Calculated properties

At the r2SCAN+rVV10 level, CsAlTe$_2$ in I$\bar{4}$m2, tetragonal shows an average volume per atom of 36.0 Å³ per atom. According to HSE06 hybrid DFT, Zr$_2$N$_2$Se in P6$_3$/mmc, hexagonal has a computed minimum direct band gap of 2.49 eV.